Computed values

compound & case & functional & result \\
\hline
gas-phase formation of IrHCl₂ and SiH₃SiH₂Cl from IrCl₃ and Si₂H₆ via ligand exchange & - & ωB97X-D3(BJ) & Ir-Cl distance (reacting bond in the first reactant) 2.18 Å; Ir-Cl Mayer bond order (reacting bond in the first reactant) 1.14; Hirshfeld charge on the Ir in the first reactant 0.28 e; Si-H distance (reacting bond in the second reactant) 1.49 Å; Si-H Mayer bond order (reacting bond in the second reactant) 0.95; Hirshfeld charge on the Si at the reaction site in the second reactant 0.2 e \\
transition structure for gas-phase silyl-group transfer between IrCl(CO)$_{3}$ and SiH$_{4}$ to form Ir(SiH$_{3}$)(CO)$_{3}$ and HCl & spin multiplicity 1, reaction step 2/2 & ωB97X-D3(BJ) & Ir-Cl distance (bond that the reaction breaks) 2.59 Å; Ir-Cl Mayer bond order (bond that the reaction breaks) 0.34; H-Si distance (bond that the reaction breaks) 3.80 Å; H-Si Mayer bond order (bond that the reaction breaks) 0.00; Ir-Si distance (bond that the reaction forms) 2.37 Å; Ir-Si Mayer bond order (bond that the reaction forms) 0.87 \\
gaseous IrCl3 & - & PBE0-D3(BJ) & Ir-Cl distance (centre to ligand) 2.174 Å; intrinsic atomic orbital charge on the central Ir 0.77 e; Bader charge on the central Ir 0.97 e \\
IrCl₃···SiH₄ precursor complex on the gas-phase silylation pathway to Ir(SiH₃)Cl₂ + HCl & on the triplet surface & ωB97X-D3(BJ) & Ir-Cl distance (bond that the reaction breaks) 2.22 Å; Ir-Cl Mayer bond order (bond that the reaction breaks) 1.02; H-Si distance (bond that the reaction breaks) 1.86 Å; H-Si Mayer bond order (bond that the reaction breaks) 0.32; Ir-Si distance (bond that the reaction forms) 2.45 Å; Ir-Si Mayer bond order (bond that the reaction forms) 0.68 \\